## sphalerite-type AlN with Mg and V occupying 25% and 12.5% of the cation sublattice, respectively, relaxed lattice parameters and positions (zero stress), one Al₃₀Mg₁₂V₆N₄₈ SQS, no configurational averaging
r²SCAN results
remark: not checked against measurements
energy relative to the wurtzite phase: 62.8 meV per formula unit

## layered hexagonal (held flat) GaN with Mg on 8.33% of the cation sites and Sn on 8.33% of the cation sites, stress-free, one quasi-random Ga40Mg4Sn4N48 cell
HSE06 on r2SCAN+rVV10 geometries results
remark: not checked against measurements
energy relative to the wurtzite phase: 404.5 meV per formula unit

## sphalerite-type GaN with Li and Hf occupying 12.5% and 25% of the cation sublattice, respectively, relaxed lattice parameters and positions (zero stress), one Ga₃₀Hf₁₂Li₆N₄₈ SQS, no configurational averaging
r2SCAN+rVV10 results
remark: not checked against measurements
energy relative to the wurtzite phase: 101.2 meV per formula unit

## Ga/Gd co-substituted AlN in the layered hexagonal phase, kept flat, with cation-site fractions of 8.33% and 8.33%, respectively, relaxed lattice parameters and positions (zero stress), one Al₄₀Ga₄Gd₄N₄₈ SQS, no configurational averaging
r2SCAN+rVV10 results
remark: not checked against measurements
energy relative to the wurtzite phase: 264.4 meV per formula unit

## Li+Ta co-substituted rocksalt AlN (cation-site fractions: 8.33% Li, 8.33% Ta), relaxed lattice parameters and positions (zero stress), one Al₄₀Li₄Ta₄N₄₈ SQS, no configurational averaging
r²SCAN results
remark: the same calculation in r2SCAN+rVV10 missed its lab check
energy relative to the wurtzite phase: 141.3 meV per formula unit

## Ca/Ge co-substituted AlN in the layered hexagonal phase, kept flat, with cation-site fractions of 4.17% and 4.17%, respectively, relaxed lattice parameters and positions (zero stress), one Al₄₄Ca₂Ge₂N₄₈ SQS, no configurational averaging
r2SCAN+rVV10 results
remark: not checked against measurements
energy relative to the wurtzite phase: 242.2 meV per formula unit

## Sr/Ge co-substituted AlN in the layered hexagonal phase, kept flat, with cation-site fractions of 4.17% and 4.17%, respectively, relaxed lattice parameters and positions (zero stress), one Al₄₄Sr₂Ge₂N₄₈ SQS, no configurational averaging
r2SCAN+rVV10 results
remark: not checked against measurements
energy relative to the wurtzite phase: 281.4 meV per formula unit

## (Si, C)-codoped zb-AlN (Si on 8.33% of cation sites, C on 8.33% of anion sites), relaxed lattice parameters and positions (zero stress), one Al₄₄Si₄C₄N₄₄ SQS, no configurational averaging
HSE06 on r2SCAN+rVV10 geometries results
remark: not checked against measurements
energy relative to the wurtzite phase: 39.0 meV per formula unit